Calculated properties

optB88-vdW//rev-vdW-DF2 run on MoBr4* on CO-precovered Mo(110), 10.7 CO nm⁻², 1.12 nm² surface supercell (remark: the same calculation in rev-vdW-DF2 missed its lab check on clean surfaces; it may split as it lands; a ligand has nearly left the adsorbed molecule; an adsorbed state may be short-lived; it binds differently on the clean surface) finished: change in adsorption energy from the clean surface (positive if weaker) = 4.43 eV
rev-vdW-DF2 run on HCHO adsorbed on Ru(0001) precovered with 1.9 (MeCp) per nm², 1.59 nm² cell (remark: this method missed its lab check on clean surfaces; the clean surface's cell may differ in width) finished: change in adsorption energy from the clean surface (positive if weaker) = -0.04 eV
rev-vdW-DF2 run on Ir(PF3)4 on N-precovered Ir(111) (3.7 N/nm²), 1.61 nm² surface supercell (remark: this method missed its lab check on clean surfaces; an adsorbed state may be short-lived; it binds differently on the clean surface) finished: change in adsorption energy from the clean surface (positive if weaker) = 0.46 eV
r²SCAN+rVV10//rev-vdW-DF2 run on Ni(dmap)2 adsorbed on Al/Ni-terminated NiAl(110) precovered with 7.3 CH3 per nm², 1.64 nm² cell, dmap: 1-dimethylamino-2-propoxide (remark: the same calculation in rev-vdW-DF2 missed its lab check on clean surfaces; it binds differently on the clean surface) finished: change in adsorption energy from the clean surface (positive if weaker) = 1.65 eV
rev-vdW-DF2 run on RhCl(CO)2 on O-precovered Rh(211) (7.5 O/nm²), 1.07 nm² surface supercell (remark: this method missed its lab check on clean surfaces; the layer rearranges into a higher form than its reference, and a lower one may exist; an adsorbed state may be short-lived; it may split as it lands) finished: change in adsorption energy from the clean surface (positive if weaker) = 1.54 eV
RPBE//rev-vdW-DF2 run on SiH3 on Me-amd-precovered Ni/Si-terminated NiSi(111) (1.9 Me-amd/nm²), 1.54 nm² cell, Me-amd: N,N'-dimethylacetamidinate (remark: the same calculation in rev-vdW-DF2 missed its lab check on clean surfaces; the layer rearranges into a higher form than its reference, and a lower one may exist; the search may have missed a lower arrangement of the layer; the clean surface's cell may differ in width) finished: change in adsorption energy from the clean surface (positive if weaker) = -0.33 eV
r²SCAN+rVV10//rev-vdW-DF2 run on IrCl3 adsorbed on Si-terminated IrSi(011) (axes b < a < c) precovered with 12.7 H per nm², 1.57 nm² cell (remark: the same calculation in rev-vdW-DF2 missed its lab check on clean surfaces; it may split as it lands; a bond is so stretched that an adsorbate may be little more than its pieces; an adsorbed state may be short-lived) finished: change in adsorption energy from the clean surface (positive if weaker) = 0.69 eV
rev-vdW-DF2 run on AlH(CH3)2 adsorbed on Al-terminated Al3Ti(110) precovered with 8.6 CH3 per nm², 1.4 nm² cell (remark: this method missed its lab check on clean surfaces; an adsorbed state may be short-lived; the layer has a lower arrangement that the search missed; the layer is metastable; it binds differently on the clean surface) finished: change in adsorption energy from the clean surface (positive if weaker) = 0.97 eV
RPBE//rev-vdW-DF2 run on SiCl4 adsorbed on Si-terminated PtSi(011) (axes b < a < c) with 17.7 Pt per nm² adsorbed beforehand, 1.58 nm² surface supercell (remark: the same calculation in rev-vdW-DF2 missed its lab check on clean surfaces; it binds differently on the clean surface) finished: change in adsorption energy from the clean surface (positive if weaker) = 0.12 eV
rev-vdW-DF2 run on SiH2CH3 adsorbed on Si-terminated CoSi2(111) precovered with 2.7 Me-amd per nm², 1.49 nm² cell, Me-amd: N,N'-dimethylacetamidinate (remark: this method missed its lab check on clean surfaces; an adsorbed state may be short-lived; the layer has a lower arrangement that the search missed; the clean surface's cell may differ in width) finished: change in adsorption energy from the clean surface (positive if weaker) = -0.04 eV
r²SCAN+rVV10//rev-vdW-DF2 run on SiCl4 at Ni-terminated Ni2Si(100) (δ phase, b < a < c axis convention) precovered by 15.3 Si per nm², 1.05 nm² surface supercell (remark: the same calculation in rev-vdW-DF2 missed its lab check on clean surfaces; it binds differently on the clean surface) finished: change in adsorption energy from the clean surface (positive if weaker) = 0.67 eV
RPBE//rev-vdW-DF2 run on CH3 on EtCp-covered Co/Si-terminated CoSi(100) (1.9 EtCp per nm²), 1.56 nm² surface supercell (remark: the same calculation in rev-vdW-DF2 missed its lab check on clean surfaces; the clean surface's cell may differ in width) finished: change in adsorption energy from the clean surface (positive if weaker) = 0.04 eV
rev-vdW-DF2 run on Si2H6 adsorbed on a silicon-terminated TaSi2(10-12) slab precovered with 15.7 fluorine atoms per nm², 1.53 nm² surface supercell (remark: this method missed its lab check on clean surfaces; the surface itself rearranges; the layer rearranges into a lower form than its reference; it may split as it lands; an adsorbate has partly split; the layer has a lower arrangement that the search missed; the search may have missed a lower arrangement of the layer; may include a further rebuilding of the surface; it binds differently on the clean surface) finished: change in adsorption energy from the clean surface (positive if weaker) = 0.99 eV
rev-vdW-DF2 run on H2(ads) on (Al,Sc)-terminated Al3Sc(111) with I preadsorbed at 6.0 nm⁻², 1.16 nm² surface supercell (remark: this method missed its lab check on clean surfaces; it binds differently on the clean surface) finished: change in adsorption energy from the clean surface (positive if weaker) = 0.23 eV
RPBE//rev-vdW-DF2 run on Al(CH3)2Cl adsorbed on Al-terminated θ-CuAl2(001) precovered with 2.2 Me-amd per nm², 1.83 nm² cell, Me-amd: N,N'-dimethylacetamidinate (remark: the same calculation in rev-vdW-DF2 missed its lab check on clean surfaces; the layer rearranges into a lower form than its reference; the clean surface's cell may differ in width) finished: change in adsorption energy from the clean surface (positive if weaker) = 0.61 eV
r²SCAN+rVV10//rev-vdW-DF2 run on SiH3SiH2 adsorbed on Si-terminated tetragonal MoSi2(112) precovered with 1.8 C6H6 per nm², 1.65 nm² cell (remark: the same calculation in rev-vdW-DF2 missed its lab check on clean surfaces; the clean surface's cell may differ in width) finished: change in adsorption energy from the clean surface (positive if weaker) = 0.22 eV
rev-vdW-DF2 run on AlH3(N(CH3)3) adsorbed on Al-terminated Al3Ta(110) precovered with 5.7 I per nm², 1.4 nm² cell (remark: this method missed its lab check on clean surfaces; the layer rearranges into a higher form than its reference, and a lower one may exist; an adsorbed state may be short-lived; it binds differently on the clean surface) finished: change in adsorption energy from the clean surface (positive if weaker) = -0.06 eV
r²SCAN+rVV10//rev-vdW-DF2 run on RhCl adsorbed on silicon-terminated RhSi(011) with the MnP structure (lattice axes b < a < c) and a precoverage of 7.6 Cl per nm², 1.58 nm² surface supercell (remark: the same calculation in rev-vdW-DF2 missed its lab check on clean surfaces; the surface itself rearranges; the layer rearranges into a higher form than its reference, and a lower one may exist; an adsorbed state may be short-lived) finished: change in adsorption energy from the clean surface (positive if weaker) = 0.96 eV
r²SCAN+rVV10//rev-vdW-DF2 run on Al(C2H5)3 adsorbed on Al-terminated RuAl(100) precovered with 2.5 Me-amd per nm², 1.61 nm² cell, Me-amd: N,N'-dimethylacetamidinate (remark: the same calculation in rev-vdW-DF2 missed its lab check on clean surfaces; the clean surface's cell may differ in width) finished: change in adsorption energy from the clean surface (positive if weaker) = 0.61 eV
rev-vdW-DF2 run on SiH adsorbed on a silicon-terminated Mo3Si(110) slab precovered with 8.9 carbon atoms per nm², 1.35 nm² surface supercell (remark: this method missed its lab check on clean surfaces; the surface itself rearranges; the layer rearranges into a higher form than its reference, and a lower one may exist; an adsorbed state may be short-lived; may include a further rebuilding of the surface) finished: change in adsorption energy from the clean surface (positive if weaker) = 0.69 eV